| crystal | space group | case | theory | remark | result |
|---|---|---|---|---|---|
| TaAsO₅ | - | (100) thin film, approximately 10 Å thick, indexed in the ordered unit cell, with S on the outermost O sites | DFT (PBEsol) | - | mean distance to the nearest neighbour 1.794 Å; height between the outermost atoms 10.60 Å; distance from a replaced site to the nearest atom of the rest of the film 2.040 Å |
| PdNbTa | P4/nmm, #129 | (100) facet, film thickness 6.5 Å | r2SCAN meta-GGA | - | mean distance to the nearest neighbour 2.679 Å; distance between the film's outermost nuclei 4.886 Å; shortest distance between two atoms 2.641 Å |
| Sn₄PbSeTe₄ | I4/mmm, #139 | (100) facet, film thickness 4.4 Å | r2SCAN meta-GGA | - | mean distance to the nearest neighbour 2.931 Å; distance between the film's outermost nuclei 4.160 Å; shortest distance between two atoms 2.836 Å |
| Al₄Co₂Rh | R-3m, #166 | (10-11) facet, film thickness 10.4 Å | r2SCAN meta-GGA | - | mean distance to the nearest neighbour 2.408 Å; distance between the film's outermost nuclei 9.366 Å; shortest distance between two atoms 2.373 Å |
| TiCrMnAl | F-43m | (110) surface, 6.3 Å film | r2SCAN meta-GGA | doubtful | mean distance to the nearest neighbour 2.580 Å; distance between the film's outermost nuclei 4.345 Å; shortest distance between two atoms 2.527 Å |
| Ga₅Co₆Hf | Cmmm, #65 | (010) facet, film thickness 18.3 Å | r2SCAN meta-GGA | - | mean distance to the nearest neighbour 2.477 Å; distance between the film's outermost nuclei 16.63 Å; shortest distance between two atoms 2.423 Å |
| ZnCu₄La₅ | P4/mmm, #123 | (101) facet, film thickness 14.1 Å | r2SCAN meta-GGA | - | mean distance to the nearest neighbour 2.853 Å; distance between the film's outermost nuclei 12.86 Å; shortest distance between two atoms 2.489 Å |
| NiTa2S6 | C2/m | sheet, 1 layer | r2SCAN+D3(BJ) | - | mean distance to the nearest neighbour 2.319 Å; height between the outermost atoms 3.526 Å; lattice constant a 3.278 Å; lattice constant b 17.64 Å |